{"compound": "non-crystalline Sn0.71Si0.29O2", "method": "r²SCAN+rVV10", "remark": "a learned potential made the glass; this method failed its lab check; its conductivities tend to be low", "thermal conductivity at 100 K from Allen-Feldman theory [W/(m·K)]": 0.364, "thermal conductivity at 150 K from Allen-Feldman theory [W/(m·K)]": 0.475, "thermal conductivity at 200 K from Allen-Feldman theory [W/(m·K)]": 0.549, "thermal conductivity at 250 K from Allen-Feldman theory [W/(m·K)]": 0.600, "thermal conductivity at 400 K from Allen-Feldman theory [W/(m·K)]": 0.683, "thermal conductivity at 500 K from Allen-Feldman theory [W/(m·K)]": 0.709}
{"compound": "non-crystalline Ge13Se32Te55", "method": "r²SCAN+rVV10", "remark": "a learned potential made the glass; this method failed its lab check; its conductivities tend to be low", "thermal conductivity at 600 K from Allen-Feldman theory [W/(m·K)]": 0.129}
{"compound": "non-crystalline Ta0.31Te0.69O2.155", "method": "r²SCAN+rVV10", "remark": "a learned potential made the glass; this method failed its lab check; its conductivities tend to be low", "thermal conductivity at 100 K from Allen-Feldman theory [W/(m·K)]": 0.313, "thermal conductivity at 150 K from Allen-Feldman theory [W/(m·K)]": 0.409, "thermal conductivity at 200 K from Allen-Feldman theory [W/(m·K)]": 0.477, "thermal conductivity at 250 K from Allen-Feldman theory [W/(m·K)]": 0.525, "thermal conductivity at 400 K from Allen-Feldman theory [W/(m·K)]": 0.605, "thermal conductivity at 500 K from Allen-Feldman theory [W/(m·K)]": 0.631}
{"compound": "non-crystalline AlHfOxNy (Al:Hf = 56:44, O:N = 95:5)", "method": "r²SCAN+rVV10", "remark": "a learned potential made the glass; this method failed its lab check; its conductivities tend to be low", "thermal conductivity at 600 K from Allen-Feldman theory [W/(m·K)]": 1.09}
{"compound": "non-crystalline Ge24Te76", "method": "r²SCAN+rVV10", "remark": "a learned potential made the glass; this method failed its lab check; its conductivities tend to be low", "thermal conductivity at 100 K from Allen-Feldman theory [W/(m·K)]": 0.117, "thermal conductivity at 150 K from Allen-Feldman theory [W/(m·K)]": 0.121, "thermal conductivity at 200 K from Allen-Feldman theory [W/(m·K)]": 0.122, "thermal conductivity at 250 K from Allen-Feldman theory [W/(m·K)]": 0.123, "thermal conductivity at 400 K from Allen-Feldman theory [W/(m·K)]": 0.124, "thermal conductivity at 500 K from Allen-Feldman theory [W/(m·K)]": 0.124}
{"compound": "non-crystalline Zn0.5Ge0.3In0.2O1.4", "method": "r²SCAN+rVV10", "remark": "a learned potential made the glass; this method failed its lab check; its conductivities tend to be low", "thermal conductivity at 600 K from Allen-Feldman theory [W/(m·K)]": 0.746}
{"compound": "non-crystalline Ta0.6Ba0.4O1.9", "method": "r²SCAN+rVV10", "remark": "a learned potential made the glass; this method failed its lab check; its conductivities tend to be low", "thermal conductivity at 100 K from Allen-Feldman theory [W/(m·K)]": 0.288, "thermal conductivity at 150 K from Allen-Feldman theory [W/(m·K)]": 0.357, "thermal conductivity at 200 K from Allen-Feldman theory [W/(m·K)]": 0.406, "thermal conductivity at 250 K from Allen-Feldman theory [W/(m·K)]": 0.443, "thermal conductivity at 400 K from Allen-Feldman theory [W/(m·K)]": 0.505, "thermal conductivity at 500 K from Allen-Feldman theory [W/(m·K)]": 0.525}
{"compound": "non-crystalline In0.44Ga0.28Zn0.28O1.36", "method": "r²SCAN+rVV10", "remark": "a learned potential made the glass; this method failed its lab check; its conductivities tend to be low", "thermal conductivity at 600 K from Allen-Feldman theory [W/(m·K)]": 0.890}
{"compound": "non-crystalline Zn0.5In0.29Ga0.21O1.25", "method": "r²SCAN+rVV10", "remark": "a learned potential made the glass; this method failed its lab check; its conductivities tend to be low", "thermal conductivity at 100 K from Allen-Feldman theory [W/(m·K)]": 0.453, "thermal conductivity at 150 K from Allen-Feldman theory [W/(m·K)]": 0.584, "thermal conductivity at 200 K from Allen-Feldman theory [W/(m·K)]": 0.671, "thermal conductivity at 250 K from Allen-Feldman theory [W/(m·K)]": 0.730, "thermal conductivity at 400 K from Allen-Feldman theory [W/(m·K)]": 0.820, "thermal conductivity at 500 K from Allen-Feldman theory [W/(m·K)]": 0.846}
{"compound": "non-crystalline Si-C (40 at.% C, balance Si, ρ = 2.266 g/cm³)", "method": "r²SCAN+rVV10", "remark": "a learned potential made the glass; this method failed its lab check; its conductivities tend to be low", "thermal conductivity at 100 K from Allen-Feldman theory [W/(m·K)]": 0.385, "thermal conductivity at 150 K from Allen-Feldman theory [W/(m·K)]": 0.568, "thermal conductivity at 200 K from Allen-Feldman theory [W/(m·K)]": 0.687, "thermal conductivity at 250 K from Allen-Feldman theory [W/(m·K)]": 0.764, "thermal conductivity at 400 K from Allen-Feldman theory [W/(m·K)]": 0.876, "thermal conductivity at 500 K from Allen-Feldman theory [W/(m·K)]": 0.908}
{"compound": "non-crystalline SiAlOxNy (Si:Al = 80:20, O:N = 52:48)", "method": "r²SCAN+rVV10", "remark": "a learned potential made the glass; this method failed its lab check; its conductivities tend to be low", "thermal conductivity at 600 K from Allen-Feldman theory [W/(m·K)]": 1.48}
{"compound": "non-crystalline S38Sb13Te49", "method": "r²SCAN+rVV10", "remark": "a learned potential made the glass; this method failed its lab check; its conductivities tend to be low", "thermal conductivity at 600 K from Allen-Feldman theory [W/(m·K)]": 0.149}
{"compound": "non-crystalline (TeO2)0.7(WO3)0.19(Na2O)0.07(Nb2O5)0.04", "method": "r²SCAN+rVV10", "remark": "a learned potential made the glass; this method failed its lab check; its conductivities tend to be low", "thermal conductivity at 600 K from Allen-Feldman theory [W/(m·K)]": 0.577}
{"compound": "non-crystalline SiAlOxNy (Si:Al = 93:7, O:N = 39:61)", "method": "r²SCAN+rVV10", "remark": "a learned potential made the glass; this method failed its lab check; its conductivities tend to be low", "thermal conductivity at 600 K from Allen-Feldman theory [W/(m·K)]": 1.57}
{"compound": "amorphous C80Si20 at 3.013 g/cm³", "method": "r²SCAN+rVV10", "remark": "a learned potential made the glass; this method failed its lab check; its conductivities tend to be low", "thermal conductivity at 100 K from Allen-Feldman theory [W/(m·K)]": 0.433, "thermal conductivity at 150 K from Allen-Feldman theory [W/(m·K)]": 0.751, "thermal conductivity at 200 K from Allen-Feldman theory [W/(m·K)]": 1.02, "thermal conductivity at 250 K from Allen-Feldman theory [W/(m·K)]": 1.25, "thermal conductivity at 400 K from Allen-Feldman theory [W/(m·K)]": 1.66, "thermal conductivity at 500 K from Allen-Feldman theory [W/(m·K)]": 1.81}
{"compound": "non-crystalline Si0.77Ca0.23O1.77", "method": "r²SCAN+rVV10", "remark": "a learned potential made the glass; this method failed its lab check; its conductivities tend to be low", "thermal conductivity at 100 K from Allen-Feldman theory [W/(m·K)]": 0.441, "thermal conductivity at 150 K from Allen-Feldman theory [W/(m·K)]": 0.605, "thermal conductivity at 200 K from Allen-Feldman theory [W/(m·K)]": 0.717, "thermal conductivity at 250 K from Allen-Feldman theory [W/(m·K)]": 0.796, "thermal conductivity at 400 K from Allen-Feldman theory [W/(m·K)]": 0.937, "thermal conductivity at 500 K from Allen-Feldman theory [W/(m·K)]": 0.988}